Simulation summary

With HISS, we obtain for YNiHgGe2 (I-4m2) (+2.25% biaxial strain in the (001) plane, other dimensions held) an electronic DOS in a window of about ±0.2 eV centered on the Fermi energy of 0.184 states/eV per atom, an elastic strain energy of 12.88 meV/atom and an average in-plane normal stress (+ tensile, − compressive) of 4.650 GPa.

With SevenNet-0 (machine-learned potential), we obtain for SrFe2O6 (P-31m) (remark: not the ground state) an atomic volume of 13.1 Å³ per atom.

Calculations on Re9CN2 (P-62m) with vdW-DF3-opt2 yield an atomic volume of 12.3 Å³ per atom.

Calculations on wolframite-type indium vanadate with GGA-PBEsol yield a lowest optical phonon frequency at Γ (imaginary shown as negative) of 87.91 cm-1, a directionally averaged lattice thermal conductivity κL at 300 K of 4.576 W/m·K and an average κL at 300 K (isotopically pure) of 4.579 W/m·K.

Calculations on wurtzite magnesium selenide (+0.75% uniaxial strain along [11-20]) with SevenNet-0+D3(BJ) (machine-learned potential) yield an elastic strain energy of 0.196 meV/atom and a uniaxial normal stress (compression negative) of 0.323 GPa.

With SCAN+rVV10, we obtain for Ca3BSbO3 (P63/mmc) a formation energy from the elements of -2.64 eV atom⁻¹.

With PBEsol+DMFT, we obtain for Ta2Co (I4/mcm) a maximum long-time d-shell magnetic moment in the paramagnetic phase of 0.078 Bohr magnetons, a maximum short-time (τ = 0) d-shell moment of 1.434 Bohr magnetons and a mass enhancement factor of 1.076.

Calculations on Nb3Si5As (C2) with LDA yield an electronic DOS in a window of about ±0.2 eV centered on the Fermi energy of 0.318 states/eV per atom.